Computed values

Q: What does HSE06 give for Ag₂S [Cmcm]?
A: The net magnetic moment is 0.00 μB per atom.

Q: What does r²SCAN give for MgZrC₃N₆ [P6₃22]?
A: The net magnetic moment is 0.00 μB per atom.

Task: estimate the r²SCAN result for RbCsGe₂Br₆ [R3].
Answer: net magnetic moment 0.00 μB per atom

Task: estimate the rev-vdW-DF2 result for defect chalcopyrite In₂CdTe₄ [I4̄].
Answer: net magnetic moment 0.00 μB per atom

Q: What does PBEsol give for IrYH₄ [Cmcm]?
A: The net magnetic moment is 0.00 μB per atom.

Task: estimate the r²SCAN result for Ca₄Na [P6₃/mmc].
Answer: net magnetic moment 0.00 μB per atom

Task: estimate the r²SCAN+rVV10 result for PaPdBi [F-43m].
Answer: net magnetic moment 0.00 μB per atom

Q: What does r²SCAN give for Hg₂Sb₄O₅Br₄ [C2/c]?
A: The net magnetic moment is 0.00 μB per atom.

Q: What does r²SCAN give for AlCsSiO₄ [F4̄3m]?
A: The net magnetic moment is 0.00 μB per atom.

Task: estimate the r²SCAN+rVV10 result for TiV4B4P3 [P3m1].
Answer: net magnetic moment 0.00 μB per atom

Q: What does r²SCAN+rVV10 give for CaGeO₃ wollastonite?
A: The net magnetic moment is 0.00 μB per atom.

Task: estimate the r²SCAN+rVV10 result for Sn₂AlAgP₄ [I4̄].
Answer: net magnetic moment 0.00 μB per atom

Q: What does r²SCAN give for ZrScLa [R3m]?
A: The net magnetic moment is 0.00 μB per atom.

Q: What does r²SCAN+rVV10 give for LiSbTeO₆ [P312]?
A: The net magnetic moment is 0.00 μB per atom.

Q: What does HSE06 give for NbTlO₄ [P2/c]?
A: The net magnetic moment is 0.00 μB per atom.

Q: What does HSE06 give for InZnPS [Pca2₁]?
A: The net magnetic moment is 0.00 μB per atom.

Q: What does r²SCAN give for YTeCl [Pmmn]?
A: The net magnetic moment is 0.00 μB per atom.

Task: estimate the PBE result for GaRe₃ [P6₃/mmc].
Answer: net magnetic moment 0.00 μB per atom

Q: What does r²SCAN give for HfScN₂ [R3̄m]?
A: The net magnetic moment is 0.00 μB per atom.

Task: estimate the r²SCAN result for BiLuBa₂O₆ [R3̄].
Answer: net magnetic moment 0.00 μB per atom

Q: What does r²SCAN give for MgGe₂As₂ [I4₁/amd]?
A: The net magnetic moment is 0.00 μB per atom.

Task: estimate the PBEsol result for Ga₅IrU [P4/mmm].
Answer: net magnetic moment 0.00 μB per atom

Q: What does r²SCAN give for Co₂BaGe₂O₇ [C2/c] (remark: the magnetic order is undecided)?
A: The net magnetic moment is 0.00 μB per atom.

Task: estimate the r²SCAN+rVV10 result for Hg₂CaO₂ [C2/m].
Answer: net magnetic moment 0.00 μB per atom